DFT results

At the r²SCAN + harmonic transition-state theory level, O vacancy near the amorphous HfO₂/amorphous Al₂O₃ interface (5.5 Å into the amorphous HfO2 from interface 1, total charge +2, reaction: H in the O vacancy + H on a nearby anion → the vacancy + H2) (remark: one path at one site in one model; only H's modes are counted, with one too many at the saddle; no tunnelling; not checked against measurements) shows a reverse-rate isotope ratio, H over D, at T = 125 °C of 1.6 and a reverse-rate isotope ratio, H over D, at T = 400 °C of 1.4.
At the rev-vdW-DF2 level, N at a subsurface interstitial site of Rh(111) (most stable subsurface site within 2.15 Å of the surface, 1.8 N per nm²) shows a lowest of the three vibrational frequencies of N (host atoms fixed) of 580 cm-1, a N vibrational frequency (second highest of three modes, frozen lattice) of 613 cm-1 and a ν_max(N) (highest of 3 modes, fixed host) of 614 cm-1.
At the scalar-relativistic ωB97M-V level, a pair of neutral Ne and Au atoms in vacuum (lowest electronic state found, relative to the separated-atom limit) (remark: not checked against measurements) shows an energy relative to the separated atoms at R = 1.2 Å of 38.09 eV, an energy relative to the separated atoms at R = 1.3 Å of 24.19 eV, an energy relative to the separated atoms at R = 1.4 Å of 15.45 eV, an energy relative to the separated atoms at R = 1.5 Å of 9.963 eV, an energy relative to the separated atoms at R = 1.6 Å of 6.511 eV and an energy relative to the separated atoms at R = 1.8 Å of 2.913 eV.
According to transition-state theory on optB88-vdW//r²SCAN+rVV10, MoCl5 adsorbed on a full inhibitor layer of HCOOH (bound by HCOOH + OH* → CHO2* + H2O; 4.5 per nm²) on amorphous Al2O3 with 7.2 OH per nm² (1.11 nm² cell) (remark: not checked against measurements; one patch of a glass that a learned potential made; the slab has a lower form; with estimated vibrations) has a kB T² d ln k_des/dT for molecular desorption at 400 °C of 1.43 eV, a log10[k_des,mol (s⁻¹)] at 250 °C of 4.7, a log10[k_des,mol (s⁻¹)] at 400 °C of 7.8 and a log10[k_des,mol (s⁻¹)] at 550 °C of 9.7.
At the RPBE ΔSCF on r²SCAN+rVV10 geometries level, an F atom (in C4F6; bonded to C; F-C 1.29 Å; one of 2 alike) of reacted octafluorocyclobutane (split into C4F6 (on Ta) and 2 × F (on Ta)) on clean (100) facet of the cubic polymorph of TaN (distorted structure) (adsorbate coverage of 0.65 per nm²) (remark: its lab check passed, but had no case like this; the thin slab distorts; the surface is metastable, as it has a lower form; the slab is probably too thin, so it may be 0.4 eV off; other products may be lower) shows a F 1s BE (vs. EF, one-point calibration to experiment) of 689.00 eV.
According to PBEsol on r²SCAN+rVV10 geometries, a ferroelectric Pca2_1 ZrO₂(001) film sandwiched between Pt(111) electrodes under short-circuit conditions (tFE = 8 cation layers, Pt (fcc) strained to the FE, abrupt interfaces, single domain, P referenced to Fm-3m fluorite) (remark: not checked against measurements; the electrode is strained by up to 5.3%; an electrode reconstructed) has an Ez in the film (+z along the out-of-plane polarization) of 0.5 MV/cm.
At the HISS level, missing O atom with S added, near the boundary of amorphous HfO₂ on amorphous InGa₃Zn₂O₈ (distance from interface 1 into the amorphous InGa₃Zn₂O₈: 0.7 Å) (remark: one site in one model; a metastable level in HSE06; the glass itself may hold the carrier; includes a wider rearrangement of the stack; the same calculation in HSE06 missed its lab check) shows a +2/+1 trap level above the valence band edge of amorphous InGa₃Zn₂O₈ of 3.64 eV.
According to HSE06 hybrid DFT, Al on Si's site next to Ga on Si's site in diamond cubic Si (Fd-3m) (charge -1, spin 1/2, about C3v symmetry, nucleus: Si with 4 Si at 2.35 to 2.36 Å, 6.09 Å from the atom with the most spin, mean of 3 alike) has an integrated spin magnetization in the atom's Voronoi volume of 0.024 electrons, a local s-channel spin population (PAW-sphere projection) of 0.002 electrons, a net p-electron spin within the atom's projector augmented-wave sphere of 0.010 electrons and an atomic d spin population ρd (PAW sphere) of 0.001 electrons.